{"compound": "HCN(ads) → CH(ads) + N(ads) on Al-terminated D023-ZrAl3(110)", "method": "optB88-vdW//rev-vdW-DF2", "remark": "not checked against measurements", "reaction energy (each species adsorbed separately) [eV]": -0.99}
{"compound": "N diffusion along the Σ5 (001) twist grain boundary in fcc Cu", "method": "PBEsol", "remark": "the same calculation in r2SCAN missed its lab check", "energy of the substitutional N above the most stable state of N there [eV]": 0.76, "energy of the interstitial N above the most stable state of N there [eV]": 0.00}
{"compound": "dimerized Ge(100)-(2×1) with one terminal Ge-H bond per dimer atom", "system": "etch step (*Ge)2(*GeH)GeH + HCl(g) → (*Ge)2GeHCl + *GeH2 (HCl breaking the Ge-Ge dimer bond), cell area 1.28 nm²", "method": "HSE06-D3(BJ)//r²SCAN+rVV10", "remark": "r2SCAN+rVV10 missed its lab check on barriers; a lower path may exist", "activation barrier (from the adsorbed state) [eV]": 1.55, "overall barrier (largest rise from any state to a later one) [eV]": 1.55}
{"compound": "near-interfacial V_O in an amorphous Y2O3/SiO2 bilayer, both layers amorphous", "system": "1.3 Å into the amorphous Y2O3 from interface 1, total charge 0, reaction: among the atoms of the O vacancy + H2, a step that breaks Y-O, Y-H, Y-O and Y-H and forms Y-H, Y-O, Y-H and Y-H", "method": "HISS + transition-state theory with a kT/h prefactor", "remark": "one path at one site in one model; a more direct path may be much lower; an end point may not be fully relaxed; more than one step, with one saddle converged; the path dips below its end; not checked against measurements", "log10 of the zero-point-corrected reverse rate per second (at 125 °C)": -3.5, "log10 of the zero-point-corrected reverse rate per second (at 400 °C)": 3.4}
{"compound": "reduction [TeO2F3(OH)]²⁻ + 2 H⁺ + 2 e⁻ = [TeOF3(OH)]²⁻ + H2O in aqueous solution", "method": "r²SCAN-D4/SMD//B3LYP-D4 with 12 explicit outer waters", "remark": "the method's mean absolute error on like measurements is 0.30 V", "standard reduction potential vs SHE [V]": 1.01}
{"compound": "α-cristobalite SiO2(101) surface with a single-silanol density of 4.9 nm⁻²", "system": "reaction O-H* + CrO2Cl2 → O-CrO2Cl* + HCl (first ligand exchange), 1.63 nm² supercell", "method": "r²SCAN+rVV10", "remark": "this method missed its lab check on barriers", "activation barrier (from the adsorbed state) [eV]": 0.69, "transition-state energy (relative to the separated reactants) [eV]": 0.25, "reverse barrier (from the adsorbed products) [eV]": 0.50, "overall barrier (largest rise from any state to a later one, desorption included) [eV]": 0.69}
{"compound": "clean 4H-SiC(11-20)", "system": "etch step COF2(g) → CO (on 1 C) + 2 F (each on 1 Si) (COF2 breaking its C-F bond), 1.07 nm² supercell", "method": "r²SCAN+rVV10", "zero-point correction to the adsorption energy before reaction [eV]": 0.01, "zero-point correction to the reaction energy (from the separated reactants to the product) [eV]": 0.00}
{"compound": "Ca/Zr co-substituted AlN in the layered hexagonal phase, kept flat, with cation-site fractions of 8.33% and 8.33%, respectively", "system": "pinned to the wurtzite polymorph's (0001) surface mesh, biaxial in-plane strain of +1%, cation disorder from a single Al40Ca4Zr4N48 SQS", "method": "r²SCAN+rVV10", "effective coordination number of Al": 3.6, "mean bond length of Al [Å]": 1.863, "effective coordination number of Ca": 4.7, "mean bond length of Ca [Å]": 2.181, "effective coordination number of Zr": 4.4, "mean bond length of Zr [Å]": 2.059}
{"compound": "lanthanum at the coincidence-lattice interface between the (111) face of Cu and the (0001) face of Ru", "system": "1 solute per 0.72 nm², 13:12 surface unit cell match, twist angle 16.1°, Ru strain -2.7% and -2.7%", "method": "r2SCAN", "remark": "this method missed its lab check; an idealized interface, with no sites tried inside the Ru; the conductor would break within itself first", "Rice-Wang change in the work of separation per solute atom (negative if embrittling) (solute on the Ru fracture surface) [eV]": -3.16, "change in the work of separation per area (solute on the Ru fracture surface) [J/m²]": -0.70}
{"compound": "NH2/H-terminated AlN(10-10), with one NH2 per surface Al and one H per surface N", "system": "reaction N-H* + SiCl4 → N-SiCl3* + HCl (first ligand exchange), 0.93 nm² supercell", "method": "HSE06-D3(BJ)//r²SCAN+rVV10", "remark": "r2SCAN+rVV10 missed its lab check on barriers; the saddle may be that of another motion", "activation barrier (from the adsorbed state) [eV]": 0.54, "transition-state energy (relative to the separated reactants) [eV]": -0.70, "reverse barrier (from an intermediate) [eV]": 0.56, "overall barrier (largest rise from any state to a later one, desorption included) [eV]": 0.84}
{"compound": "amorphous InGaZnO4", "system": "O atom (bonded to 3 In; 3.11 Å from the defect) (the lower in shift of 2 such) at an O vacancy with one H 2.6 Å away (charge -1; as H on metal; the missing O was bonded to 1 In, 1 Ga and 1 Zn; the metals nearest to the vacant site are In at 1.5 Å, Ga at 1.6 Å, Ga at 2.6 Å, Ga at 3.5 Å and Ga at 3.6 Å)", "method": "r2SCAN", "remark": "not checked against measurements; a learned potential made the glass; the structure isn't a minimum in HSE06; metals trap two of the electrons, and in HSE06 such forms are almost never as stable as charge +1; without the cell's charged background, about 0.2 eV higher per unit of positive charge; with the core hole its sign may differ", "initial-state O 1s binding-energy shift (relative to its element's mean in the defect-free film) [eV]": -0.59, "initial-state O 1s binding-energy shift (relative to the same atom without the defect) [eV]": -0.21}
{"compound": "Ti2N", "space_group": "#136", "system": "interstitial helium (He_{i}), most favorable site neglecting zero-point motion, He coordination: 4 Ti + 1 N", "method": "r2SCAN", "shortest He-Ti distance [Å]": 1.82, "shortest He-N distance [Å]": 2.21, "distance of He from the nearest ideal Ti site [Å]": 1.60}
{"compound": "CdTe", "space_group": "#216", "system": "under (001)[100] shear, all other stress components relaxed", "method": "PBEsol", "true shear stress (at 1.4% shear strain) [GPa]": 0.28, "true shear stress (at 3.5% shear strain) [GPa]": 0.69, "true shear stress (at 7% shear strain) [GPa]": 1.40, "true shear stress (at 10.5% shear strain) [GPa]": 2.09, "true shear stress (at 14% shear strain) [GPa]": 2.77, "true shear stress (at 17.5% shear strain) [GPa]": 3.45}
{"compound": "2H-WSe2", "system": "chlorine-molybdenum pair (ClSe–MoW), 2H structure, lattice parameters fixed at measured values, net charge +1", "method": "r2SCAN", "remark": "such values missed their lab check, which had only other elements", "initial-state Se 3d binding-energy shift from the perfect crystal (mean over 2 atoms 4.2 Å from the defect's centre, the higher in value of 2 sorts there) [eV]": 0.44, "initial-state W 4f binding-energy shift from the perfect crystal (one atom 4.2 Å from the defect's centre) [eV]": 0.36, "initial-state Se 3d binding-energy shift from the perfect crystal (mean over 2 atoms 4.8 Å from the defect's centre) [eV]": 0.43}
{"compound": "amorphous In-Ga-Zn oxide (In:Ga:Zn = 1:4:1)", "system": "Zn atom (bonded to 4 O; 2.31 Å from the defect) at interstitial H (charge +1; as a hydroxyl; nearest metals Ga at 2.3 Å, Zn at 2.3 Å, Ga at 2.4 Å, Ga at 2.5 Å and In at 2.8 Å)", "method": "r2SCAN", "remark": "such values missed their lab check; a learned potential made the glass", "quadrupole coupling C_Q of ⁶⁷Zn [MHz]": 29.2, "field-gradient asymmetry η": 0.13}
{"compound": "a-Al3O3N", "system": "reaction Al-O + HCl → Al-Cl + H-O of one molecule with one Al-O bond, one typical 1.76 Å Al–O bond, bonded neighbours: 2 O and 2 N for the target Al, 3 Al for the outgoing O, whose back-bonds lie at 93° and 137° to the bond", "method": "r²SCAN+rVV10", "remark": "this method missed its lab check on reaction energies; a learned potential made the glass; other bonds change too; the search is unsure in glasses with a metal; the attacked bond doesn't fully break", "free energy of reaction (each gas at 1 bar, 25 °C) [eV]": 2.58, "free energy of reaction (each gas at 1 bar, 400 °C) [eV]": 3.20, "free energy of reaction (each gas at 1 bar, 900 °C) [eV]": 4.00}